First-principles data

| crystal | space group | case | method | maximum atomic displacement in the host lattice [Å] |
|---|---|---|---|---|
| Sc$_{4}$GaTe$_{2}$Se | P2/m, #10 | neutral Te self-interstitial (Te$_\text{i}$), 32-atom cell | DFT-r2SCAN | 2.510 |
| Ba2Au3Si | Pmm2 | neutral Au vacancy (next to 2 Si), 24-atom cell | DFT-r2SCAN | 0.118 |